Q: What does MS-B86bl give for K2CaH4 (I4/mmm)?
A: The mean electron mass is 0.94 m_e.

Task: estimate the PBEsol result for NaSrSb (P6_3/mmc).
Answer: density 4.157 g/cm³, mean distance to the nearest neighbour 3.294 Å, lattice constant a 5.610 Å, lattice constant c 6.812 Å and mean distance from the Na site to its 14 nearest neighbours 3.623 Å

Task: estimate the HSE06 result for Nb2V2B3 (C2/m) (fixed Nb2V2C3 cell).
Answer: calculated band gap 0.00 eV

Q: What does r2SCAN give for ordered Hf0.75Ti0.25O2 (Pmmm) (pressurized to 1.5 GPa)?
A: The longest distance from Ti to its first shell of neighbours is 2.132 Å and the change in volume is -0.538 %.

Task: estimate the r2SCAN result for CaNiF6 (R-3).
Answer: median energy of the optical transitions 5.262 eV

Q: What does r2SCAN give for MoFe5 (P-62m) (remark: doubtful: it includes the strain energy of another functional's geometry)?
A: The energy of formation is 0.52 eV/atom.

Q: What does HISS give for LaNi2Ga (P63/mmc)?
A: The volume is 18.0 Å³/atom.

Q: What does HSE06 give for Pb2TiO4 (I4/mmm) (pressurized to 9 GPa)?
A: The volume is 13.2 Å³/atom.

Q: What does HSE06 give for ordered Ta0.5Nb0.5RuCo (Imm2)?
A: The density of states within about 0.2 eV of the Fermi level is 0.971 states/eV per atom.

Q: What does PBEsol give for Au8Li (I4/mmm)?
A: The density of states within about 0.2 eV of the Fermi level is 0.275 states/eV per atom, the shear modulus (Hill average) is 27.45 GPa, the Young's modulus (Hill average) is 77.74 GPa, the elastic constant C11 is 198.0 GPa, the elastic constant C12 is 126.8 GPa and the elastic constant C13 is 142.5 GPa.

Q: What does HSE06+D3(BJ) give for Hf2VS2Se4 (Cm) ((001) in-plane biaxial strain of -1%)?
A: The largest spin moment on one atom is 1.700 μB.

Q: What does r2SCAN give for Bi5SiS5 (C2/m)?
A: The reflectance at 589 nm is 56.85 %, the refractive index at 589 nm is 3.682, the extinction coefficient at 589 nm is 3.495, the refractive index at 193 nm is 0.849 and the extinction coefficient at 193 nm is 1.351.

Task: estimate the PET-MAD-S 1.6 (machine-learned potential) result for Ba2Cu2BiAs (Pmma).
Answer: energy relative to the P-6m2 order with 0% unlike pairs -9.626 meV/atom

Q: What does MS-B86bl give for Ba4Pd (Pm-3m)?
A: The density of states within about 0.2 eV of the Fermi level is 0.828 states/eV per atom.

Task: estimate the r2SCAN result for MgMoN2 (P-6m2).
Answer: density of states within about 0.4 eV of the Fermi level 0.368 states/eV per atom and energy relative to the P63/mmc order 487.2 meV/atom

Task: estimate the rev-vdW-DF2 result for PtSnSe3 (P1) (P1 ordered phase).
Answer: energy relative to the C2/m order 93.46 meV/atom

Task: estimate the PET-MAD-S 1.6 (machine-learned potential) result for Mo2GaC (R-3m).
Answer: lowest optical phonon at the zone centre (negative if imaginary) 88.39 cm⁻¹

Task: estimate the TASK result for GdYO4 (Cm).
Answer: net moment 1.17 μB/atom

Q: What does r2SCAN give for Pb2GeBeTe4 (Cmmm)?
A: The volume is 30.9 Å³/atom.

Q: What does AM05 give for Ca4Zr3O10 (I4/mmm) (remark: doubtful: it includes the strain energy of another functional's geometry)?
A: The energy of formation is -3.20 eV/atom.

Q: What does HSE06+D3(BJ) give for C8H5ClP4 (P-1) (remark: doubtful: it includes the strain energy of another functional's geometry)?
A: The energy of formation is 0.24 eV/atom.

Q: What does SCAN give for CsNbCl6 (F-43m)?
A: The volume is 33.3 Å³/atom.

Task: estimate the PBEsol+SOC result for a sheet of Sn4Se3Te (remark: doubtful: it includes the strain energy of another functional's geometry).
Answer: energy of formation -0.30 eV/atom

Q: What does r2SCAN give for NbIr2Co (Cmcm)?
A: The density of states within about 0.2 eV of the Fermi level is 0.503 states/eV per atom.

Q: What does PET-OMat-S (machine-learned potential) give for Ni2Cu2InSb (P-6m2) (remark: doubtful: the cell is unstable against strain in DFT)?
A: The elastic constant C11 is 110.9 GPa, the elastic constant C12 is 190.4 GPa, the elastic constant C13 is 63.71 GPa, the elastic constant C33 is 202.1 GPa and the elastic constant C44 is 14.24 GPa.

Q: What does HSE06 give for GeS2 (P2_1/c) (fixed SiS2 cell)?
A: The calculated smallest direct gap is 3.404 eV.

Q: What does PBEsol give for Mn3Co2Ni7 (Pmmm) (pressurized to 8 GPa)?
A: The density of states within about 0.4 eV of the Fermi level is 1.268 states/eV per atom, the spin polarisation near the Fermi level is 25.12 % and the largest spin moment on one atom is 2.680 μB.

Task: estimate the PBEsol result for CrMnAs2 (Pmn21) (+0.5% biaxial strain in the (100) plane).
Answer: volume 13.8 Å³/atom

Q: What does PBEsol give for Co2Cu4Al (C2/m) ((001) in-plane biaxial strain of -1%)?
A: The volume is 11.2 Å³/atom.

Task: estimate the GLLB-SC result for C4H5N3Te (P-1).
Answer: calculated smallest direct gap 4.277 eV

Task: estimate the SevenNet-0 (machine-learned potential) result for Fe6CoPt2Mn (P4mm).
Answer: energy of formation -0.10 eV/atom

Q: What does r2SCAN give for PbCoS2 (P4/nmm)?
A: The density is 6.689 g/cm³, the mean distance to the nearest neighbour is 2.431 Å, the lattice constant a is 4.306 Å, the lattice constant c is 8.844 Å and the mean distance from the Pb site to its 14 nearest neighbours is 3.440 Å.